{"formula": "Ba3Sr3As2P4(11-20) slab", "sg": "P-62m, #189", "case": "Sr termination above 2 Sr, from the bulk band edges", "xc": "HSE", "remark": "The ionisation energy lies outside the usual range, so it may be wrong", "EA [eV]": 0.96}
{"formula": "4M-YSeF(100) slab", "case": "F termination above Y, from the bulk band edges", "xc": "r²SCAN", "EA [eV]": 3.31}
{"formula": "Cu2CdGeSe2S2(001) slab", "sg": "C2, #5", "case": "half a layer of Cd termination above Se, from the bulk band edges", "xc": "HSE", "EA [eV]": 4.22}
{"formula": "Zn2SiO4(100) slab", "sg": "I-42m, #121", "case": "2 O termination above Zn2Si, from the bulk band edges", "xc": "HSE", "EA [eV]": 4.98}
{"formula": "Ag2BeSnSe4", "sg": "I-4", "case": "(102) surface, ending in Se over Ag2BeSnSe2, from the bulk band edges", "xc": "HSE", "EA [eV]": 4.65}
{"formula": "NaReO4(101) slab", "sg": "I41/a, #88", "case": "Na termination above O, from the bulk band edges", "xc": "HSE", "EA [eV]": 3.06}
{"formula": "HgCdTe2(001) slab", "sg": "P-4m2, #115", "case": "half a layer of Hg termination above Te, from the bulk band edges", "xc": "r²SCAN+rVV10", "EA [eV]": 4.82}
{"formula": "FePS", "sg": "P21/c", "case": "(100) surface, ending in S over Fe, from the bulk band edges", "xc": "r²SCAN", "EA [eV]": 5.20}
{"formula": "Mn2GeS4", "sg": "Pnma", "case": "(110) surface, ending in 2 S over GeS2, from the bulk band edges", "xc": "r²SCAN", "EA [eV]": 4.46}
{"formula": "C9H11Cd2NO13", "sg": "P-1", "case": "(010) surface, ending in half a plane of H2O2 over H, from the bulk band edges", "xc": "HSE", "EA [eV]": 3.75}
{"formula": "C6H12N2NiO6(001) slab", "sg": "P21, #4", "case": "H termination above OH2 (out of CONH3), C (out of CH), COH, H (out of CH), CNH (out of CONH3) and O, from the bulk band edges", "xc": "r²SCAN+U+rVV10", "EA [eV]": 1.97}
{"formula": "SnP2N4", "sg": "Cmm2", "case": "(110) surface, ending in half a plane of Sn2N4 over 2 P, from the bulk band edges", "xc": "r²SCAN", "EA [eV]": 2.56}
{"formula": "Rb2Ag(SCN)3(010) slab", "sg": "P21/c, #14", "case": "Rb termination above N, from the bulk band edges", "xc": "r²SCAN", "EA [eV]": 1.21}
{"formula": "CsCrP2O7(100) slab", "sg": "P21/c, #14", "case": "O termination above O, from the bulk band edges", "xc": "HSE", "EA [eV]": 3.06}
{"formula": "C16H36Ag2N4O5(20-1) slab", "sg": "C2, #5", "case": "H termination above H and CH5N, from the bulk band edges", "xc": "HSE", "EA [eV]": 0.05}
{"formula": "monoclinic La2SiO5(102) slab", "case": "2 O termination above O, from the bulk band edges", "xc": "HSE", "EA [eV]": 0.95}
{"formula": "Zn2SnSiP4(001) slab", "sg": "I-4, #82", "case": "half a layer of P termination above ZnSn, from the bulk band edges", "xc": "HSE", "EA [eV]": 3.81}
{"formula": "Ca10(PO4)6Te", "sg": "P-3", "case": "(01-11) surface, ending in O over Ca and O, from the bulk band edges", "xc": "r²SCAN", "EA [eV]": 0.66}
{"formula": "Sr6Co(CN2)2N3(110) slab", "sg": "P21212, #18", "case": "Sr termination above N, from the bulk band edges", "xc": "r²SCAN", "remark": "The ionisation energy lies outside the usual range, so it may be wrong", "EA [eV]": 0.74}
{"formula": "MgTe", "sg": "F-43m", "case": "(210) surface, ending in half a plane of Te over Mg, from the bulk band edges", "xc": "r²SCAN+rVV10", "EA [eV]": 3.64}
{"formula": "CuSnF6", "sg": "P-1", "case": "(032) surface, ending in 3 F over CuSn, from the bulk band edges", "xc": "r²SCAN", "EA [eV]": 7.18}
{"formula": "NiIrF6", "sg": "P-31c", "case": "(0001) surface, ending in half a plane of Ni over 3 F, from the bulk band edges", "xc": "r²SCAN", "EA [eV]": 7.58}
{"formula": "β-TeO2", "sg": "Pbca", "case": "(010) surface, ending in O over Te, O and O, from the bulk band edges", "xc": "HSE", "EA [eV]": 3.59}
{"formula": "Sr6YFe(BO3)6(11-20) slab", "sg": "R-3, #148", "case": "SrO termination above Sr, from the bulk band edges", "xc": "r²SCAN+U", "EA [eV]": 1.44}
{"formula": "K3Ta2AsS11(110) slab", "sg": "Cc, #9", "case": "S termination above KAsS, from the bulk band edges", "xc": "r²SCAN", "EA [eV]": 3.48}
{"formula": "CaBiS2F", "sg": "P4/nmm", "case": "(001) surface, ending in S over Bi, from the bulk band edges", "xc": "HSE", "EA [eV]": 4.16}
{"formula": "cubic BaCl2(331) slab", "sg": "Fm-3m, #225", "case": "Cl termination above Ba, from the bulk band edges", "xc": "r²SCAN+rVV10", "EA [eV]": 1.09}
{"formula": "CuIn3P2S2(114) slab", "sg": "P-4m2, #115", "case": "CuIn3P2S2 termination above CuIn3P2S2, from the bulk band edges", "xc": "HSE", "EA [eV]": 4.44}
{"formula": "Co2Mn3O8", "sg": "Pmn21", "case": "(110) surface, ending in O over Mn (out of MnO), O (out of MnO2), MnO (out of MnO2), O (out of MnO), O and MnO, from the bulk band edges", "xc": "HSE", "EA [eV]": 4.67}
{"formula": "Ca3Al2TiO8(100) slab", "sg": "P21, #4", "case": "half a layer of O termination above 2 O, from the bulk band edges", "xc": "r²SCAN", "EA [eV]": 2.89}
{"formula": "MgZr2O5(001) slab", "sg": "Cmcm, #63", "case": "O termination above ZrO, from the bulk band edges", "xc": "r²SCAN", "EA [eV]": 1.77}
{"formula": "MgCdSe2(001) slab", "sg": "P-4m2, #115", "case": "half a layer of Cd termination above Se, from the bulk band edges", "xc": "r²SCAN+rVV10", "EA [eV]": 4.06}